Task: estimate the DFT (r2SCAN) result for the (110) surface of Cr$_5$Mn (C2/m) (10.6 Å thick) (remark: doubtful: it includes the strain energy of another functional's geometry).
Answer: surface energy 3.7 J/m2